First-principles data

Formula  Space group  Method  Calculated electronic band gap [eV]
C7H5ClO2Os  P2_1/c  r2SCAN+rVV10  3.35
Mn3O7Zn  R-3  HSE06  3.40
CoPdBr4  C2/c  HSE06  2.30
AgCaSe2TeY  Cmcm  HSE06  1.61